compound  space group  case  theory  remark  result
MoCo₅  P-62m, #189  (10-10) slab, 15.1 Å film  DFT-r2SCAN  doubtful  DOS near EF (about ±0.2 eV) 1.022 states/eV per atom; spin polarisation near the Fermi level -34.30 %; highest spin moment of any atom 1.898 Bohr magnetons
CsRbTe₃  Cc, #9  As substituting for Te (As_Te) (5-fold site), 1 in 18  DFT-r2SCAN  doubtful: it includes the strain energy of another functional's geometry  ΔE_sub 0.62 eV
Co₃Zn  R-3m, #166  (10-10) slab, 4.3 Å film  HSEsol  doubtful: it includes the strain energy of another functional's geometry  surface energy σ 2.01 J/m^2
Cu₂SnS₂Se  Cmc2₁, #36  (1 1 0) slab, 5.8 Å film  N12-SX  -  CBM depth below vacuum 4.02 eV
TaNbI₆Br₂  C2, #5  -  PET-OMAD-S (machine-learned potential)  doubtful: it includes the strain energy of another functional's geometry  energy of mixing ΔE_mix (reference states: TaI₃Br and NbI₃Br, both in space group C2/m) -0.924 meV atom⁻¹
RaF2  Fm-3m  (111) surface, 11.0 Å film  DFT-HSE06  -  CBM depth below vacuum 0.98 eV
H₄NBr phase III  -  isolated sheet, 2 layers  r2SCAN+D3(BJ)  -  calculated Eg^dir 5.242 eV
PtPd₂Ni₄  R3m, #160  (11-20) slab, 6.6 Å film  DFT-PBEsol  -  surface energy σ 2.20 J/m^2